Computed values

formula & symmetry & method & remark & volume [Å³/atom] \\
\hline
Al6As5N & P31m & r2SCAN+rVV10 & - & 20.0 \\
Ca2La4CoNi3 & Cm & HSE06 & - & 26.7 \\
In$_2$SnSe & I$\bar{4}$2d, tetragonal & PET-OMAD-S (machine-learned potential) & - & 32.4 \\
Ag2TlGaSSe3 & P1 & PBEsol & - & 25.4 \\
Pd$_5$SiAs & P4/mmm, tetragonal & r2SCAN & - & 15.2 \\
AlLaNi$_2$As$_2$ & P$\bar{3}$m1, trigonal & BLYP & - & 18.2 \\
Pt$_4$Pd$_4$ZnAg & C2/m, monoclinic & PBEsol & - & 14.8 \\
AgAuSn$_8$ & C222, orthorhombic & SevenNet-0 (machine-learned potential) & - & 26.7 \\
FeAu$_2$Sb & I4/mmm, tetragonal & PBEsol & not the ground state & 17.3 \\
Sn2PbGeSe2Te2 & Pm & rVV10 & - & 31.0 \\
Hg4Zn3Se2Te5 & R3m & PBEsol & - & 30.0 \\
Sb4Al4P3As5 & Cm & PBEsol & - & 25.8 \\